Within optB88-vdW//r2SCAN+rVV10, the reaction Mo(NMe2)4 → Mo(NMe2)3* + NMe2* (Mo(NMe2)4 = tetrakis(dimethylamido)molybdenum) at a full inhibitor layer of butanethiol (bound by BuSH → C4H9* + S* + ½ H2; 2.7 per nm²), less one molecule per cell, on clean W(110) (lateral cell area: 1.48 nm²) (remark: not checked against measurements; the inhibitors move aside, over an unknown barrier; the top may be a constrained point on the way into the layer) is found to have a transition-state energy (relative to the separated reactants) of 0.09 eV and a shift of the transition-state energy by the inhibitor (inhibited less uninhibited surface, each at its best site) of 4.25 eV.

The reaction [C6H6N]* + Hf(MeCp)2Me(OMe) → Me* + [C6H6N]Hf(MeCp)2(OMe) (Hf(MeCp)2Me(OMe) = methoxo(methyl)bis(methylcyclopentadienyl)hafnium) at a full inhibitor layer of aniline (bound by aniline + OH* → C6H6N* + H2O; 4.2 per nm²) on amorphous HfO2 with 6.7 OH/nm² (lateral cell area: 1.19 nm²) was studied in ωB97M-V//r2SCAN+rVV10 (remark: not checked against measurements; a higher saddle may lie on the way; from a constrained structure, not a true saddle; one patch of a glass that a learned potential made), where its transition-state energy (relative to the separated reactants) equals 1.55 eV and its activation barrier (from the adsorbed state) equals 2.49 eV.

The reaction Ru(chd)(CO)3 → Ru(chd)(CO)2* + CO (Ru(chd)(CO)3 = tricarbonyl(1,3-cyclohexadiene)ruthenium) at a full inhibitor layer of butylphosphonic acid (bound by BuPO3H2 + OH* → PC4H10O3* + H2O; 3.4 per nm²) on amorphous SiO2 with 4.1 OH/nm² (lateral cell area: 1.45 nm²) was studied in optB88-vdW//r2SCAN+rVV10 (remark: not checked against measurements; from a constrained structure, not a true saddle; one patch of a glass that a learned potential made; the slab has a lower form), where its transition-state energy (relative to the separated reactants) equals 3.17 eV, its activation barrier (from the adsorbed state) equals 4.16 eV and its shift of the transition-state energy by the inhibitor (inhibited less uninhibited surface, each at its best site) equals 2.58 eV.

The reaction [C2H3O2]* + Hf(MeCp)2Me(OMe) → Me* + [C2H3O2]Hf(MeCp)2(OMe)* (Hf(MeCp)2Me(OMe) = methoxo(methyl)bis(methylcyclopentadienyl)hafnium) at a full inhibitor layer of acetic acid (bound by AcOH → C2H3O2* + ½ H2; 7.6 per nm²) on clean Ru(0001) (lateral cell area: 1.57 nm²) was studied in r2SCAN+rVV10 (remark: not checked against measurements; from a constrained structure, not a true saddle), where its transition-state energy (relative to the separated reactants) equals 3.79 eV and its activation barrier (from the adsorbed state) equals 4.40 eV.